At the transition-state theory on ωB97M(2)//PBE0-D3(BJ) level, the gas-phase reaction GeCl3(NiPr2) → GeCl3(NHiPr) + propene (remark: not checked against measurements) shows a base-10 logarithm of the high-pressure limiting rate constant (in s⁻¹) at 200 °C of -17.4, a base-10 logarithm of the high-pressure limiting rate constant (in s⁻¹) at 300 °C of -12.0 and a base-10 logarithm of the high-pressure limiting rate constant (in s⁻¹) at 400 °C of -8.1.

At the transition-state theory on ωB97M-V//PBE0-D3(BJ) level, the gas-phase reaction W(NtBu)2(OiPr)2 → W(NtBu)2(OH)(OiPr) + propene (remark: not checked against measurements) shows a base-10 logarithm of the high-pressure limiting rate constant (in s⁻¹) at 200 °C of -13.5, a base-10 logarithm of the high-pressure limiting rate constant (in s⁻¹) at 300 °C of -8.7 and a base-10 logarithm of the high-pressure limiting rate constant (in s⁻¹) at 400 °C of -5.3.

According to transition-state theory on ωB97M(2)//ωB97M-V, the gas-phase reaction Ta(OtBu)5 → Ta(OH)(OtBu)4 + Me2C=CH2 (remark: not checked against measurements) has a base-10 logarithm of the high-pressure limiting rate constant (in s⁻¹) at 200 °C of -9.1, a base-10 logarithm of the high-pressure limiting rate constant (in s⁻¹) at 300 °C of -5.2 and a base-10 logarithm of the high-pressure limiting rate constant (in s⁻¹) at 400 °C of -2.4.

At the transition-state theory on CCSD(T)//PBE0-D3(BJ) level, the gas-phase reaction InH2(iBu) → InH + isobutane (remark: not checked against measurements) shows a base-10 logarithm of the high-pressure limiting rate constant (in s⁻¹) at 200 °C of -9.2, a base-10 logarithm of the high-pressure limiting rate constant (in s⁻¹) at 300 °C of -5.3 and a base-10 logarithm of the high-pressure limiting rate constant (in s⁻¹) at 400 °C of -2.5.

At the transition-state theory on CCSD(T)//PBE0-D3(BJ) level, the gas-phase reaction SiH3(NEt2) → SiH3(NHEt) + C2H4 (remark: not checked against measurements) shows a base-10 logarithm of the high-pressure limiting rate constant (in s⁻¹) at 200 °C of -18.8, a base-10 logarithm of the high-pressure limiting rate constant (in s⁻¹) at 300 °C of -13.1 and a base-10 logarithm of the high-pressure limiting rate constant (in s⁻¹) at 400 °C of -9.2.

At the transition-state theory on ωB97M-V//PBE0-D3(BJ) level, the gas-phase reaction SiH3(NHiPr) → SiH2 + iPrNH2 (remark: not checked against measurements) shows a base-10 logarithm of the high-pressure limiting rate constant (in s⁻¹) at 200 °C of -18.9, a base-10 logarithm of the high-pressure limiting rate constant (in s⁻¹) at 300 °C of -13.3 and a base-10 logarithm of the high-pressure limiting rate constant (in s⁻¹) at 400 °C of -9.3.

At the transition-state theory on PBE0-D3(BJ) level, the gas-phase reaction ZnMe(NEtMe) → ZnHMe + MeN=CHMe (remark: not checked against measurements) shows a base-10 logarithm of the high-pressure limiting rate constant (in s⁻¹) at 200 °C of -5.1, a base-10 logarithm of the high-pressure limiting rate constant (in s⁻¹) at 300 °C of -1.8 and a base-10 logarithm of the high-pressure limiting rate constant (in s⁻¹) at 400 °C of 0.5.

According to transition-state theory on ωB97M-V//PBE0-D3(BJ), the gas-phase reaction AlH2(NEt2) → AlH3 + EtN=CHMe (remark: not checked against measurements; the saddle lies below the separated products) has a base-10 logarithm of the high-pressure limiting rate constant (in s⁻¹) at 200 °C of -2.3, a base-10 logarithm of the high-pressure limiting rate constant (in s⁻¹) at 300 °C of 0.5 and a base-10 logarithm of the high-pressure limiting rate constant (in s⁻¹) at 400 °C of 2.4.

According to transition-state theory on PBE0-D3(BJ), the gas-phase reaction InMe2(O2CH) → InHMe2 + CO2 (remark: not checked against measurements) has a base-10 logarithm of the high-pressure limiting rate constant (in s⁻¹) at 200 °C of -2.2, a base-10 logarithm of the high-pressure limiting rate constant (in s⁻¹) at 300 °C of 0.6 and a base-10 logarithm of the high-pressure limiting rate constant (in s⁻¹) at 400 °C of 2.5.

According to transition-state theory on ωB97M(2)//PBE0-D3(BJ), the gas-phase reaction AlCl2(NEtMe) → AlCl2(NHMe) + C2H4 (remark: not checked against measurements) has a base-10 logarithm of the high-pressure limiting rate constant (in s⁻¹) at 200 °C of -22.0, a base-10 logarithm of the high-pressure limiting rate constant (in s⁻¹) at 300 °C of -15.8 and a base-10 logarithm of the high-pressure limiting rate constant (in s⁻¹) at 400 °C of -11.5.

At the transition-state theory on ωB97M(2)//PBE0-D3(BJ) level, the gas-phase reaction SbH2(OMe) → SbH3 + HCHO (remark: not checked against measurements) shows a base-10 logarithm of the high-pressure limiting rate constant (in s⁻¹) at 200 °C of -14.2, a base-10 logarithm of the high-pressure limiting rate constant (in s⁻¹) at 300 °C of -9.4 and a base-10 logarithm of the high-pressure limiting rate constant (in s⁻¹) at 400 °C of -6.0.

According to transition-state theory on PBE0-D3(BJ), the gas-phase reaction La(NMe2)3 → LaH(NMe2)2 + MeN=CH2 (remark: not checked against measurements; the saddle lies below the separated products) has a base-10 logarithm of the high-pressure limiting rate constant (in s⁻¹) at 200 °C of -2.7, a base-10 logarithm of the high-pressure limiting rate constant (in s⁻¹) at 300 °C of 1.2 and a base-10 logarithm of the high-pressure limiting rate constant (in s⁻¹) at 400 °C of 3.9.

According to transition-state theory on ωB97M(2)//PBE0-D3(BJ), the gas-phase reaction SiCl3(OtBu) → SiCl3(OH) + Me2C=CH2 (remark: not checked against measurements) has a base-10 logarithm of the high-pressure limiting rate constant (in s⁻¹) at 200 °C of -7.7, a base-10 logarithm of the high-pressure limiting rate constant (in s⁻¹) at 300 °C of -3.9 and a base-10 logarithm of the high-pressure limiting rate constant (in s⁻¹) at 400 °C of -1.2.

According to transition-state theory on ωB97M-V, the gas-phase reaction TiCl3(StBu) → TiCl3(SH) + Me2C=CH2 (remark: not checked against measurements; a lower saddle may have been missed) has a base-10 logarithm of the high-pressure limiting rate constant (in s⁻¹) at 200 °C of -2.2, a base-10 logarithm of the high-pressure limiting rate constant (in s⁻¹) at 300 °C of 0.6 and a base-10 logarithm of the high-pressure limiting rate constant (in s⁻¹) at 400 °C of 2.6.

According to transition-state theory on ωB97M(2)//PBE0-D3(BJ), the gas-phase reaction GeMe3(NHEt) → GeHMe3 + HN=CHMe (remark: not checked against measurements) has a base-10 logarithm of the high-pressure limiting rate constant (in s⁻¹) at 200 °C of -21.6, a base-10 logarithm of the high-pressure limiting rate constant (in s⁻¹) at 300 °C of -15.6 and a base-10 logarithm of the high-pressure limiting rate constant (in s⁻¹) at 400 °C of -11.3.

According to transition-state theory on r2SCAN-D4//PBE0-D3(BJ), the gas-phase reaction GeMe3(OtBu) → GeMe3(OH) + Me2C=CH2 (remark: not checked against measurements) has a base-10 logarithm of the high-pressure limiting rate constant (in s⁻¹) at 200 °C of -10.7, a base-10 logarithm of the high-pressure limiting rate constant (in s⁻¹) at 300 °C of -6.4 and a base-10 logarithm of the high-pressure limiting rate constant (in s⁻¹) at 400 °C of -3.4.

At the transition-state theory on ωB97M(2)//PBE0-D3(BJ) level, the gas-phase reaction PH2(NEt2) → PH2(NHEt) + C2H4 (remark: not checked against measurements) shows a base-10 logarithm of the high-pressure limiting rate constant (in s⁻¹) at 200 °C of -18.6, a base-10 logarithm of the high-pressure limiting rate constant (in s⁻¹) at 300 °C of -13.0 and a base-10 logarithm of the high-pressure limiting rate constant (in s⁻¹) at 400 °C of -9.0.

At the transition-state theory on PBE0-D3(BJ) level, the gas-phase reaction Zn(OiPr)2 → Zn(OH)(OiPr) + propene (remark: not checked against measurements) shows a base-10 logarithm of the high-pressure limiting rate constant (in s⁻¹) at 200 °C of -13.4, a base-10 logarithm of the high-pressure limiting rate constant (in s⁻¹) at 300 °C of -8.5 and a base-10 logarithm of the high-pressure limiting rate constant (in s⁻¹) at 400 °C of -5.1.

According to transition-state theory on ωB97M(2)//PBE0-D3(BJ), the gas-phase reaction Al(OiPr)3 → AlH(OiPr)2 + Me2CO (remark: not checked against measurements; the saddle lies below the separated products) has a base-10 logarithm of the high-pressure limiting rate constant (in s⁻¹) at 200 °C of -2.2, a base-10 logarithm of the high-pressure limiting rate constant (in s⁻¹) at 300 °C of 0.7 and a base-10 logarithm of the high-pressure limiting rate constant (in s⁻¹) at 400 °C of 2.8.

At the transition-state theory on PBE0-D3(BJ) level, the gas-phase reaction SiMe3(OEt) → SiHMe3 + MeCHO (remark: not checked against measurements) shows a base-10 logarithm of the high-pressure limiting rate constant (in s⁻¹) at 200 °C of -19.0, a base-10 logarithm of the high-pressure limiting rate constant (in s⁻¹) at 300 °C of -13.4 and a base-10 logarithm of the high-pressure limiting rate constant (in s⁻¹) at 400 °C of -9.4.

At the transition-state theory on ωB97M(2)//PBE0-D3(BJ) level, the gas-phase reaction BiH2Me → BiH + CH4 (remark: not checked against measurements; the products need a change of spin) shows a base-10 logarithm of the high-pressure limiting rate constant (in s⁻¹) at 200 °C of -3.5, a base-10 logarithm of the high-pressure limiting rate constant (in s⁻¹) at 300 °C of -0.5 and a base-10 logarithm of the high-pressure limiting rate constant (in s⁻¹) at 400 °C of 1.6.

At the transition-state theory on ωB97M-V//PBE0-D3(BJ) level, the gas-phase reaction IrHBr2 → IrBr + HBr (remark: not checked against measurements; the saddle lies below the separated products; spin-orbit coupling is treated only roughly) shows a base-10 logarithm of the high-pressure limiting rate constant (in s⁻¹) at 200 °C of -9.3, a base-10 logarithm of the high-pressure limiting rate constant (in s⁻¹) at 300 °C of -4.8 and a base-10 logarithm of the high-pressure limiting rate constant (in s⁻¹) at 400 °C of -1.7.

At the transition-state theory on ωB97M(2)//PBE0-D3(BJ) level, the gas-phase reaction HfCl3(NEtMe) → HfCl3(NHMe) + C2H4 (remark: not checked against measurements) shows a base-10 logarithm of the high-pressure limiting rate constant (in s⁻¹) at 200 °C of -23.5, a base-10 logarithm of the high-pressure limiting rate constant (in s⁻¹) at 300 °C of -17.0 and a base-10 logarithm of the high-pressure limiting rate constant (in s⁻¹) at 400 °C of -12.5.

At the transition-state theory on PBE0-D3(BJ) level, the gas-phase reaction SnH3(vinyl) → SnH4 + C2H2 (remark: not checked against measurements) shows a base-10 logarithm of the high-pressure limiting rate constant (in s⁻¹) at 200 °C of -24.1, a base-10 logarithm of the high-pressure limiting rate constant (in s⁻¹) at 300 °C of -17.5 and a base-10 logarithm of the high-pressure limiting rate constant (in s⁻¹) at 400 °C of -12.7.